Calculated properties

Within HSE, a Zn dopant on an Al site (ZnAl) in Al₃Ta₅C [No. 162] (1/18 substitution) is found to have a substitutional energy of 0.80 eV. CdZn₂BeSeTe₃ [No. 8] was studied in GGA-PBEsol, where its longitudinal acoustic velocity (polycrystalline average) equals 3.809 km s⁻¹, its transverse elastic wave velocity in the polycrystal equals 2.013 km s⁻¹ and its elastic Debye temperature θD equals 225.2 K. Within SCAN, a neutral Li interstitial in Ga7P4AsSb2 [Cm] (28-atom cell, from the pure elements) (remark: doubtful: it includes the strain energy of another functional's geometry) is found to have a ΔEf of 0.43 eV. Within r2SCAN+D3(BJ), a Te dopant on a P site (TeP) (next to 4 Al) in Al₅GaN₃P₃ [No. 156] (1/12 substitution) is found to have a calculated E_LUMO − E_HOMO of 0.000 eV. Within r²SCAN, NiPdCo₃Fe₅ [No. 99] (remark: doubtful: it relaxed to a cell whose proportions differ from the given one's by over 8%) is found to have a transverse elastic wave velocity in the polycrystal of 2.741 km s⁻¹ and an elastic Debye temperature θD of 401.0 K. Within GGA-PBEsol, the IrFr₃F₆ (110) surface [No. 225] (10.2 Å thin film) is found to have a calculated minimum direct band gap of 1.412 eV. A (010) thin film of ordered Mg₀.₅Cd₀.₅S (thickness ~13 Å, Zn replacing the outermost Mg atoms) was studied in GGA-PBEsol, where its E_vac − E_CBM equals 5.18 eV. Within r²SCAN, the Cu₄Mg₂Ca (100) surface [No. 139] (16.4 Å thin film) is found to have a mean NN distance of 2.555 Å, a z_max − z_min of the slab's atomic positions of 15.34 Å and a minimum distance between any two atoms of 2.344 Å.